First-principles data

C₆H₆O₇ in P2₁2₁2₁, orthorhombic, under an applied pressure of 0.5 GPa
functional: r2SCAN+D3(BJ)
calculated smallest direct gap: 4.926 eV

TiVSn2S8 in P2/m
functional: MS-PBEl
net spin moment: 0.08 μ_B/atom